We ran GGA-PBEsol on molybdenum selenide (MoSe$_3$) (Pm$\bar{3}$m) and found that its heat of formation is 0.18 eV/atom.
When TiSnS$_2$Se$_2$ (P2/m) is calculated with PBE+D3(BJ), the heat of formation is -0.77 eV/atom.
When the Ru-Co compound RuCo (Cmmm) is calculated with LDA, the heat of formation is 0.44 eV/atom.
When ZrRu2Nb2N5 (Imm2) is calculated with GGA-PBEsol, the heat of formation is -0.68 eV/atom.
When ordered InCl$_{0.5}$Br$_{0.5}$ (R$\bar{3}$m) is calculated with GGA-PBEsol, the heat of formation is -0.71 eV/atom.
We ran GGA-PBE on ordered Ga$_{0.2}$Al$_{0.8}$P (I$\bar{4}$) and found that its heat of formation is -0.59 eV/atom.
We ran MACE-MPA-0 (machine-learned potential) on Y$_2$GeHfO$_7$ (Cm) and found that its heat of formation is -3.21 eV/atom.
We ran GGA-PBEsol on barium strontium tantalum oxide (BaSrTa$_2$O$_6$) (Amm2) and found that its heat of formation is -2.82 eV/atom.